- NaGaS₂O₈ (space group No. 12): r²SCAN hole mass mh at 14 degrees from [101̄] 1.6 m_0, mh* (∥ b) 1.6 m_0, hole mass mh at 7 degrees from [101] 12 m_0
- BaPuF₅ (barium plutonium fluoride) (space group No. 123): r²SCAN net spin moment 0.0 Bohr magnetons per atom
- CaCm₂H₈ (space group No. 71): r²SCAN formation energy -0.6 eV atom⁻¹
- K₂NiVSe₄ (potassium nickel vanadium selenide) (space group No. 70): r2SCAN+rVV10 formation energy -1.0 eV atom⁻¹
- C6H3ClF5N (space group P-1): r2SCAN+rVV10 nearest-neighbour H–N distance 1.04 Å, nearest-neighbour C–F distance 1.33 Å, C–C nearest-neighbor distance 1.38 Å, nearest-neighbour H–Cl distance 1.97 Å
- TbHS (space group No. 187): r²SCAN (remark: 4f levels left out) E_hull 0.0 meV per atom, theoretical density 6.94 g/cm3
- Np3HfZr2N6 (space group C2/m): r²SCAN mean Bader atomic volume of neptunium 17.5 Å³, mean Bader atomic volume of hafnium 11.1 Å³, mean Bader atomic volume of zirconium 11.6 Å³, mean Bader atomic volume of nitrogen 12.3 Å³
- Sc₁₂Ni₆Zn intermetallic (space group No. 204): r²SCAN elastic shear modulus 31.5 GPa, elastic modulus 83.4 GPa, Poisson ratio 0.32, theoretical density 4.43 g/cm3, B 78.9 GPa, Ranganathan–Ostoja-Starzewski anisotropy index 0.01
- Sc2MgRh4In (space group R-3m): r²SCAN calculated E_gap 0.0 eV
- Rh₄SbAs₃ (space group No. 6): r²SCAN mean interband ε″ (800–2500 nm) 28
- Na₂SbF₆ (space group No. 136): r²SCAN E_hull 104 meV per atom, E_coh 3.78 eV atom⁻¹, theoretical density 3.51 g/cm3, spin-orbit-corrected formation energy per atom -2.665 eV atom⁻¹
- YSc₂Se₃ (yttrium scandium selenide) (space group No. 71): r²SCAN nearest-neighbour Sc–Se distance 2.70 Å, nearest-neighbour Y–Se distance 2.79 Å